DFT results

formula, space group, system, method, remark, VBM depth below vacuum [eV]
tetragonal Sr2ZrTiO6, I4/m, "(100) slab, 11.2 Å film", PBE, -, 6.23
Ge2SbBiSe5, P3m1, "sheet, 1 layer", r²SCAN+rVV10, doubtful, 5.48